First-principles data

When CuAu-ordered Ga2AsSb (space group P-4m2) is calculated with DFT-r2SCAN, the computed bandgap is 0.3 eV. When GaAs0.5Sb0.5 (alloy, F-43m) is measured, the band gap is 0.81 eV.